Simulation summary

In the lab, Nb0.4Mo0.6 (alloy, bcc, Im-3m) shows a Debye temperature of 429 K (calorimetric). GGA-PBEsol predicts that Nb2Mo3 (C2/m) has a Debye characteristic temperature from elastic data of 413.6 K.
GGA-PBEsol gives SiSn (R-3m) (-1% uniaxial strain along [0001]) a cell volume per atom of 26 Å³/atom.
r²SCAN predicts that Pt2RhAuZn2 (I4/mmm) has a crystal density of 15.53 g cm⁻³, a mean distance to the closest neighbouring atom of 2.639 Å, an a-axis length of 4.086 Å, a lattice constant c of 21.02 Å, a Pt–neighbour distance averaged over the 12 closest atoms of 2.752 Å and a Rh–neighbour distance averaged over the 12 closest atoms of 2.773 Å.
HISS gives Mn2FeAl (P4/mmm) (remark: doubtful: it relaxed to a cell whose proportions differ from the given one's by over 8%; without LO-TO splitting) a top zone-centre optical mode of 301 cm-1.
MACE-MPA-0 (machine-learned potential) predicts that BSi2As (I-42d) (remark: without LO-TO splitting) has a top zone-centre optical mode of 426 cm-1.
r2SCAN+D3(BJ) gives Y2Sc2InN5 (R3m) a calculated direct gap E_g,dir of 1.576 eV.
GGA-PBEsol gives Ca4PtPd (C2/m) a crystal density of 4.085 g cm⁻³, a mean distance to the closest neighbouring atom of 2.808 Å, an a-axis length of 14.69 Å, a b of 4.105 Å, a lattice constant c of 7.068 Å and a lattice parameter β (conventional cell) of 118.2 degrees.
DFT-LDA predicts that TiW2C2 (Immm) has a D(E) averaged from about 0.2 eV below to about 0.2 eV above E_F of 0.405 states/eV per atom.